Simulation summary

Compound & System & Functional & Remark & Fermi level above E$_V$ at which the stable charge state changes between +3 and +2, for a hydrostatic volume change of -1.5% [eV] & Fermi level above E$_V$ at which the stable charge state changes between +3 and +2, for a hydrostatic volume change of +1.5% [eV] & Fermi level above E$_V$ at which the stable charge state changes between +3 and +2, with -2% biaxial strain in the (001) plane [eV] & Fermi level above E$_V$ at which the stable charge state changes between +3 and +2, with +2% biaxial strain in the (001) plane [eV] & (+3/+2) charge transition level above the VBM at -1% strain under uniaxial stress along [100], most favorable defect orientation [eV] & (+3/+2) charge transition level above the VBM at +1% strain under uniaxial stress along [100], most favorable defect orientation [eV] \\
\hline
4H-carborundum & complex of S at the C position and As at the Si position, ground-state structure at each charge state q & HSE06 & the pair may not be bound; its two charges lie on unlike sites or axes; not checked against measurements & 1.366 & 1.302 & 1.267 & 1.211 & 1.271 & 1.295 \\